First-principles data

O4 Sr1 Tm2(001) slab (space group Pnma, orthorhombic), terminated by O over O and Sr, from the bulk band edges by HSE06 (remark: 4f levels left out) → electron affinity 0.92 eV
N4 Ta2 Zn1(111) slab (space group Fd-3m, cubic), terminated by half a plane of Ta over Zn, from the bulk band edges by HSE06 → electron affinity 2.57 eV
Nb2Se9 (space group P-1), (10-1) surface, ending in Se over Se and Se, from the bulk band edges by r2SCAN+rVV10 → electron affinity 4.00 eV
Ga2GeSe (space group I-42d), (110) surface, ending in Ga over GeSe, from the bulk band edges by r²SCAN → electron affinity 4.25 eV
As5 Cs3 O9(11-20) slab (space group P31m, trigonal), terminated by As over O, from the bulk band edges by HSE06 → electron affinity 1.92 eV
SiP (space group R-3m), (0001) surface, ending in P over Si, from the bulk band edges by r2SCAN+rVV10 → electron affinity 4.36 eV
MgGa2O4 (space group P4122), (110) surface, ending in half a plane of Ga over MgGaO4 and Ga, from the bulk band edges by HSE06 → electron affinity 2.78 eV
Ba1 H8 Mg2 Os1(102) slab (space group P42/mmc, tetragonal), terminated by half a plane of H over Mg, from the bulk band edges by r²SCAN → electron affinity 2.43 eV
tavorite-type vanadium fluorophosphate(110) slab, terminated by half a plane of V over O, from the bulk band edges by r2SCAN+U → electron affinity 7.24 eV
thallium tetrathiophosphate(001) slab (space group Pnma, orthorhombic), terminated by S over 2 Tl, from the bulk band edges by HSE06 → electron affinity 2.63 eV
NaAlF4 (space group Cmcm), (001) surface, ending in half a plane of F over NaAlF, from the bulk band edges by r²SCAN → electron affinity 2.54 eV
LiClO4·3H2O(10-10) slab (space group P63mc, hexagonal), terminated by 2 O over ClOH2, from the bulk band edges by r2SCAN+rVV10 → electron affinity 1.86 eV
KSb2Se4 (space group P-1), (10-1) surface, ending in K over Se, from the bulk band edges by HSE06 → electron affinity 2.81 eV
Cd1 Cu2 Ge1 Se2 Te2(11-1) slab (space group C2, monoclinic), terminated by CuSe over CuTe, from the bulk band edges by HSE06 → electron affinity 5.06 eV
Zn4Ta2O9 (space group P-3c1), (0001) surface, ending in Zn over 3 O, from the bulk band edges by HSE06 → electron affinity 2.22 eV
AlNb4Te4Se4 (space group F-43m), (100) surface, ending in Te2Se over Se, from the bulk band edges by HSE06 → electron affinity 4.73 eV
pyrite-type MnSe2 (space group Pa-3), (100) surface, ending in Se over Mn, from the bulk band edges by r²SCAN → electron affinity 4.11 eV
Ba1 La2 O5 Zn1(112) slab (space group I4/mcm, tetragonal), terminated by half a plane of Zn2O2 over O, from the bulk band edges by r²SCAN → electron affinity 1.26 eV
B2 F1 Li6 O6 Rb1(031) slab (space group Pnma, orthorhombic), terminated by 0.5 F (out of Li2B2O2F) over half a plane of Rb, 0.5 Li (out of 2 Li), 1.5 Li (out of 2 Li), half a plane of Rb, O, LiO, O, Li2B2O2F0.5 (out of Li2B2O2F) and LiO, from the bulk band edges by r²SCAN → electron affinity 0.12 eV
Fe2(SO4)3 (space group R-3), (0001) surface, ending in Fe over 3 O, from the bulk band edges by HSE06 → electron affinity 5.43 eV
Cd1 Hg1 S1 Se1(01-18) slab (space group R3m, rhombohedral), terminated by Cd1 Hg1 S1 Se1 over Cd1 Hg1 S1 Se1, from the bulk band edges by HSE06 → electron affinity 5.13 eV
Ag2 Cu2 O3(101) slab (space group I41/amd, tetragonal), terminated by 2 O over AgCu3, from the bulk band edges by HSE06 → electron affinity 4.17 eV
lithium hexafluoroniobate(01-12) slab (space group R-3, rhombohedral), terminated by F over 2 F, from the bulk band edges by r²SCAN → electron affinity 4.74 eV
Au1 Co1 S2(11-20) slab (space group R-3m, rhombohedral), terminated by Au1 Co1 S2 over Au1 Co1 S2, from the bulk band edges by r²SCAN → electron affinity 5.11 eV
cassiterite (stannic oxide), (100) surface, terminated by O over Sn, from the bulk band edges by r²SCAN → electron affinity 6.62 eV; vs expt.: SnO2 (P42/mnm): electron affinity 4.8 eV
Y3Cu3Sb4 (space group I-43d), (100) surface, ending in half a plane of YCu over 2 Sb, from the bulk band edges by r²SCAN → electron affinity 3.80 eV
As3 Be2 Ge2 P1(110) slab (space group C2, monoclinic), terminated by half a plane of As over Be, As and Ge, from the bulk band edges by r²SCAN → electron affinity 3.68 eV
beta-bismuth niobate(001) slab, terminated by O over Bi, from the bulk band edges by HSE06 → electron affinity 3.67 eV
CaGa2O4 (space group P21/c), (001) surface, ending in 2 O over O, O, Ga, Ga, CaGa and Ga, from the bulk band edges by r²SCAN → electron affinity 3.88 eV
O6 Rh1 Sr1 Y2(001) slab (space group P21/c, monoclinic), terminated by O over O and SrRh, from the bulk band edges by HSE06 → electron affinity 2.52 eV
Ga2 Ge1 Te1(101) slab (space group I-42d, tetragonal), terminated by half a plane of Ga over Te, from the bulk band edges by r2SCAN+rVV10 → electron affinity 3.95 eV
BiCuPdS3 (space group P212121), (010) surface, ending in BiCuPdS3 over BiCuPdS3, pattern: 2 of 2 that end so, from the bulk band edges by r²SCAN → electron affinity 4.69 eV